{"compound": "Pd4AuCuSn2", "space_group": "No. 38", "method": "LDA", "volume [Å³ per atom]": 15}